DFT results

Compound	System	Functional	Remark	Result
polar orthorhombic (space group No. 29, Pca2_1) ZrO2 containing Ta on 12.5% of cation sites and compensating cation-site vacancies on 3.12% of cation sites	no applied stress, Zr27Ta4O64 quasirandom supercell (one configuration), homogeneous reversal via polar-spacer layer interchange	r²SCAN	not checked against measurements	transition-state energy for polarization switching, relative to the initial polar state 40.5 meV per formula unit; total energy change on polarization reversal with the dopant configuration frozen 2.9 meV per formula unit; spontaneous polarization P_s (half the switched charge along c) 51.0 μC cm⁻²
aluminum nitride (AlN)	C_Al defect, defects of charge +1 at 1×10²⁰ cm⁻³, no scattering by free electrons or holes, mean over crystal directions	HSE06 (partly with r2SCAN force constants) + T-matrix and Boltzmann transport	the same calculation in r2SCAN missed its lab check on dopants that give free carriers; the defect's scattering is probably a little low	κ_L (300 K, boundary MFP 20 nm) 30.4 W m⁻¹ K⁻¹; κ_L (300 K, boundary MFP 100 nm) 71.8 W m⁻¹ K⁻¹; κ_L (300 K, boundary MFP 1000 nm) 147 W m⁻¹ K⁻¹
third transition state in the aqueous cleavage of the Si-O bond of Si(NHSiH3)(OSiH3)(OH)-OSiH3 (a cluster model of silicon oxynitride) by HF	3 further explicit waters, etchant at 1 mol/L, associative path; at this point: Si-O breaks	ωB97M-V/SMD//B3LYP-D4	-	Si(central)–O(leaving) Wiberg index 0.21; IAO charge on the central Si atom 1.89 e; leaving O atom charge (IAO) -0.86 e
gas-phase reaction Si2H6 → SiH3SiH2 + H	-	rev-vdW-DF2//PBE0-D3(BJ)	not checked against measurements	reaction enthalpy at 298 K 365.1 kJ mol⁻¹
the reaction CC(O)CC(C)O* → CC(C)O* + CCO* on Mo(321)	-	harmonic transition-state theory on r2SCAN+rVV10//rev-vdW-DF2	the same calculation in rev-vdW-DF2 missed its lab check on barriers	log10(k_1/s⁻¹), forward step, T = 200 °C 1.6; log10(k_1/s⁻¹), forward step, T = 300 °C 3.7; log10(k_1/s⁻¹), forward step, T = 400 °C 5.2; log₁₀(k_−1/s⁻¹), reverse step, per site with θ = 1 for each reacting adsorbate, T = 300 °C 0.8
gas-phase reaction Ti(OEt)4 → TiH(OEt)3 + MeCHO	-	CCSD(T)//PBE0-D3(BJ)	not checked against measurements; the saddle lies below the separated products	Δ‡H at 298 K (one step) 205.7 kJ mol⁻¹
the gas-phase protolysis MoO2Br2 + HI → MoO2BrI + HBr	-	CCSD(T)//ωB97X-D3(BJ)	the same calculation in ωB97M-V missed its lab check on transition metals' reaction enthalpies	enthalpy of reaction at 298 K 0.6 kJ mol⁻¹
gas-phase reaction Ge(OEt)4 → GeH(OEt)3 + MeCHO	-	PBE0-D3(BJ)	not checked against measurements	Δ‡H at 298 K (one step) 244.6 kJ mol⁻¹; entropy of activation at 298 K and 1 bar (one step) -8 J/(mol K)